crystal; symmetry; method; remark; reciprocal of the direction-averaged inverse hole effective mass [m_0]
Ca2Ag2Bi2Se3S3; #6; r²SCAN; -; 0.647
vacancy-ordered double perovskite Rb2SeBr6; Fm-3m; GGA-PBEsol; doubtful; 0.993
AgAlSnSe4; #82; GGA-PBEsol; -; 0.268
CBr2Se4; #33; rVV10; -; 3.275